Calculated properties

1. LaRhSiN (space group P4/nmm), (100)-oriented surface, 7.9 Å thick layer: PBEsol surface energy 1.64 J/m2